{"formula": "ZrN", "sg": "Fm-3m", "case": "slip by 1/2[1-10] on (110), under 2% compressive biaxial strain in the plane", "xc": "LDA on r²SCAN geometries", "remark": "not checked against measurements", "unstable SFE with out-of-plane relaxation only [mJ/m²]": 1718}
{"formula": "yttrium", "sg": "P6₃/mmc", "case": "slip by 1/3[2-1-10] on (0001)", "xc": "LDA on r²SCAN geometries", "remark": "not checked against measurements", "unstable SFE with out-of-plane relaxation only [mJ/m²]": 336}
{"formula": "nickel disilicide", "sg": "Fm3̄m", "case": "slip by [100] on (001), between atomic planes 1.31 Å apart, under 3% compressive strain along the plane's normal, counting the work against that constant stress", "xc": "PBEsol on r²SCAN geometries", "remark": "not checked against measurements", "unstable stacking fault energy γ_usf with in-plane relaxation also allowed [mJ/m²]": 1580}
{"formula": "carborundum", "sg": "F4̄3m", "case": "slip by 1/2[1-10] on (111), in the glide set", "xc": "PBEsol on r²SCAN geometries", "remark": "not checked against measurements", "unstable SFE with out-of-plane relaxation only [mJ/m²]": 8792}
{"formula": "beryllium telluride", "sg": "F4̄3m", "case": "slip by 1/2[110] on (001), between atomic planes 1.42 Å apart", "xc": "PBEsol on r²SCAN geometries", "remark": "not checked against measurements", "unstable SFE with out-of-plane relaxation only [mJ/m²]": 2130}
{"formula": "boron monoarsenide", "sg": "F4̄3m", "case": "slip by 1/2[1-10] on (111), in the shuffle set, with 2×10²⁰ free electrons per cm³", "xc": "LDA on r²SCAN geometries", "remark": "not checked against measurements", "unstable SFE with out-of-plane relaxation only [mJ/m²]": 2934}
{"formula": "GaP", "sg": "P63mc", "case": "slip by 1/3[-1-123] on (11-22), between atomic planes 1.23 Å apart", "xc": "PBEsol on r²SCAN geometries", "remark": "not checked against measurements", "unstable SFE with out-of-plane relaxation only [mJ/m²]": 2028}
{"formula": "TaP", "sg": "I41md", "case": "slip by [100] on (010), between atomic planes 1.66 Å apart", "xc": "LDA on r²SCAN geometries", "remark": "not checked against measurements", "unstable stacking fault energy γ_usf with in-plane relaxation also allowed [mJ/m²]": 2637}
{"formula": "boron nitride", "sg": "P6₃mc", "case": "slip by 1/3[-12-10] on (10-10), between atomic planes 1.47 Å apart", "xc": "PBEsol on r²SCAN geometries", "remark": "not checked against measurements; the true top may lie between two points", "unstable stacking fault energy γ_usf with in-plane relaxation also allowed [mJ/m²]": 4376}
{"formula": "Ge", "sg": "Fd-3m", "case": "slip by 1/2[1-10] on (111), in the shuffle set, with 2×10²⁰ free electrons per cm³", "xc": "HSE06 on r²SCAN geometries", "remark": "not checked against measurements; the cell has little or no gap", "unstable SFE with out-of-plane relaxation only [mJ/m²]": 1518}
{"formula": "gallium mononitride", "sg": "F4̄3m", "case": "slip by 1/2[110] on (001), between atomic planes 1.12 Å apart", "xc": "HSE06 on r²SCAN geometries", "remark": "not checked against measurements", "unstable SFE with out-of-plane relaxation only [mJ/m²]": 5206}
{"formula": "gallium monoarsenide", "sg": "F4̄3m", "case": "slip by 1/2[110] on (001), between atomic planes 1.42 Å apart", "xc": "LDA on r²SCAN geometries", "remark": "not checked against measurements", "unstable SFE with out-of-plane relaxation only [mJ/m²]": 1985}
{"formula": "MoSi2", "sg": "I4/mmm", "case": "slip by [100] on (013), between atomic planes 2.00 Å apart", "xc": "PBEsol on r²SCAN geometries", "remark": "not checked against measurements", "unstable SFE with out-of-plane relaxation only [mJ/m²]": 3052}
{"formula": "Cu", "sg": "Fm-3m", "case": "slip by 1/6[11-2] on (111), under 2% tensile biaxial strain in the plane", "xc": "PBEsol on r²SCAN geometries", "remark": "not checked against measurements", "unstable SFE with out-of-plane relaxation only [mJ/m²]": 211, "γ-surface energy at the full slip vector, atoms relaxed only perpendicular to the slip plane [mJ/m²]": 55.1}
{"formula": "ZnO", "sg": "P63mc", "case": "slip by 1/3[-12-10] on (10-10), between atomic planes 1.86 Å apart, under 2% compressive biaxial strain in the plane", "xc": "LDA on r²SCAN geometries", "remark": "not checked against measurements", "unstable SFE with out-of-plane relaxation only [mJ/m²]": 984}
{"formula": "hafnium diboride", "sg": "P6/mmm", "case": "slip by 1/3[11-20] on (0001), between atomic planes 1.74 Å apart", "xc": "PBEsol on r²SCAN geometries", "remark": "not checked against measurements", "unstable SFE with out-of-plane relaxation only [mJ/m²]": 3719}
{"formula": "CuAu", "sg": "P4/mmm", "case": "slip by 1/2[10-1] on (111)", "xc": "RPBE on r²SCAN geometries", "remark": "not checked against measurements", "unstable SFE with out-of-plane relaxation only [mJ/m²]": 226, "γ-surface energy at the full slip vector, atoms relaxed only perpendicular to the slip plane [mJ/m²]": 140}
{"formula": "iridium monosilicide", "sg": "Pnma", "case": "slip by [001] on (010), between atomic planes 1.63 Å apart, axes b < a < c", "xc": "PBEsol on r²SCAN geometries", "remark": "not checked against measurements", "unstable SFE with out-of-plane relaxation only [mJ/m²]": 1667}
{"formula": "InN", "sg": "P63mc", "case": "slip by 1/3[1-100] on (0001), in the glide set, under 3% compressive strain along the plane's normal, counting the work against that constant stress", "xc": "PBEsol on r²SCAN geometries", "remark": "not checked against measurements", "unstable SFE with out-of-plane relaxation only [mJ/m²]": 1593, "γ-surface energy at the full slip vector, atoms relaxed only perpendicular to the slip plane [mJ/m²]": 100}
{"formula": "indium monoantimonide", "sg": "F4̄3m", "case": "slip by 1/6[11-2] on (111), in the glide set, under 3% tensile strain along the plane's normal, counting the work against that constant stress", "xc": "r²SCAN", "remark": "not checked against measurements", "unstable SFE with out-of-plane relaxation only [mJ/m²]": 819, "fraction of the full slip at which the generalized stacking fault energy peaks, relaxed only along the normal": 0.5, "τ_max (relaxed only along the normal) [GPa]": 10.25, "γ-surface energy at the full slip vector, atoms relaxed only perpendicular to the slip plane [mJ/m²]": 31.1}
{"formula": "rhodium aluminide", "sg": "Pm3̄m", "case": "slip by 1/2[1-11] on (110)", "xc": "LDA on r²SCAN geometries", "remark": "not checked against measurements; the energy rises all the way to the end", "unstable SFE with out-of-plane relaxation only [mJ/m²]": 1322}
{"formula": "CdS", "sg": "P63mc", "case": "slip by 1/3[1-100] on (0001), in the glide set, under 2% compressive biaxial strain in the plane", "xc": "r²SCAN", "remark": "not checked against measurements", "unstable SFE with out-of-plane relaxation only [mJ/m²]": 663, "fraction of the full slip at which the generalized stacking fault energy peaks, relaxed only along the normal": 0.5, "τ_max (relaxed only along the normal) [GPa]": 9.33, "γ-surface energy at the full slip vector, atoms relaxed only perpendicular to the slip plane [mJ/m²]": 11.8}
{"formula": "CoAl", "sg": "Pm-3m", "case": "slip by [001] on (110), under 3% tensile strain along the plane's normal, counting the work against that constant stress", "xc": "r²SCAN", "remark": "not checked against measurements", "unstable SFE with out-of-plane relaxation only [mJ/m²]": 1867, "fraction of the full slip at which the generalized stacking fault energy peaks, relaxed only along the normal": 0.5, "τ_max (relaxed only along the normal) [GPa]": 20.89}
{"formula": "aluminium nitride", "sg": "P6₃mc", "case": "slip by 1/3[-12-10] on (10-10), between atomic planes 1.75 Å apart, under 3% compressive strain along the plane's normal, counting the work against that constant stress", "xc": "r²SCAN", "remark": "not checked against measurements", "unstable SFE with out-of-plane relaxation only [mJ/m²]": 3019, "fraction of the full slip at which the generalized stacking fault energy peaks, relaxed only along the normal": 0.5, "τ_max (relaxed only along the normal) [GPa]": 31.04}